Formula, Symmetry, Functional, Result
CdCl₆CrNa, "P3̄1c, No. 163", r²SCAN+U+rVV10, minimum Cr–Cl interatomic distance 2.36 Å; minimum Cd–Cl interatomic distance 2.62 Å; minimum Na–Cl interatomic distance 2.79 Å
H₃LiMn, "Pmmn, No. 59", DFT-r2SCAN, saturation magnetic polarisation J_s 0.98 T; spin polarization ratio at the Fermi level -76 %
InNa₅O₄, "Pbca, No. 61", r²SCAN shifted to the HSE06 gap, photon energy at which the direct absorption coefficient reaches 1 μm⁻¹ 3.26 eV; theoretical absorption onset relative to the band gap 0.01 eV; photon energy at which the direct absorption coefficient reaches 10 μm⁻¹ 3.70 eV; 589 nm absorption coefficient due to k-conserving transitions 0.00 per μm; ideal solar conversion efficiency of a 0.5 micron thick PV cell without phonon-assisted absorption 2.5 %
Cs₃Np₃Se₈Zr, "R3̄m, No. 166", r²SCAN+rVV10 shifted to the HSE06 gap, long-wavelength refractive index 2.49; electronic contribution to the dielectric constant 6.20; optical constant n at 589 nm 2.17; birefringence in the long-wavelength limit 0.426; optical anisotropy Δn (589 nm) 0.147; photon energy at which the direct absorption coefficient reaches 1 μm⁻¹ 1.52 eV
In₆Pd₄Sr, "P6̄m2, No. 187", DFT-r2SCAN, ρλ product along the least favorable axis 21.8 ×10⁻¹⁶ Ω m²
Cl₆CrSr₂, "P2₁/c, No. 14", r²SCAN+U+rVV10, effective electron mass at 12° to the c direction 15 mₑ; electron mass parallel to the b-axis 30 mₑ
K₂Mo₃O₁₂Zn₂, "P2₁/c, No. 14", DFT-r2SCAN, splitting of the top two valence bands 0.00 eV
Cl₃Y₂, "C2/m, No. 12", r²SCAN+rVV10, "B/G 1.63; longitudinal sound velocity 4.24 km s⁻¹; transverse sound velocity 2.46 km s⁻¹; Debye sound velocity v_D 2.73 km s⁻¹; Debye temperature (Θ_D) 276 K; κ_L,min 0.59 W m-1 K-1"